tetragonal TiCoNiSi6(100) slab (I4mm), 7.3 Å film; GGA-PBE; surface energy 1.40 J/m2
Ca3Zr3Sn2C2 (P-4m2), neutral Zr vacancy (site 1 of 2), 30-atom cell, from the pure elements; GGA-PBEsol; defect formation energy 1.63 eV
monoclinic HfZrTi2O8 (Pm); GGA-PBEsol; mean distance from Zr to its 5 nearest neighbours 2.032 Å; mean distance from Hf to its 5 nearest neighbours 2.012 Å
orthorhombic NbCoCu (Imma), manganese at the niobium position, 12.5% Mn; GGA-PBEsol; density of states within about 0.4 eV of the Fermi level 1.165 states/eV per atom; spin polarisation near the Fermi level -4.96 %; net spin moment of the cell 6.737 μB; largest spin moment on one atom 3.125 μB
HfSnS2Se2 (P2/m); r2SCAN+rVV10 (remark: doubtful: it includes the strain energy of another functional's geometry); energy of formation -1.04 eV/atom
cubic Laves phase YRh2; DFT-LDA; density of states within about 0.4 eV of the Fermi level 0.694 states/eV per atom
CrSBr (chromium sulfur bromide), 2D slab; GGA-PBEsol; largest spin moment on one atom 2.920 μB
tetragonal zirconium trialuminide; GGA-PBE; density of states within about 0.2 eV of the Fermi level 0.265 states/eV per atom
trigonal TaWN2(11-20) slab (P3m1), 6.1 Å film; GGA-PBEsol; distance between the film's outermost nuclei 4.937 Å
tetragonal TiBrCl (P4/nmm); GGA-PBE; hole mass (harmonic mean over directions) 2.466 m_e; largest spin moment on one atom 1.442 μB
ordered GeTe0.5S0.5, 2D slab; SCAN (remark: doubtful: it includes the strain energy of another functional's geometry); energy of formation -0.05 eV/atom
orthorhombic AuCuAl4 (Cccm), neutral gold vacancy, 36-atom cell, from the pure elements; GGA-PBEsol; defect formation energy 1.57 eV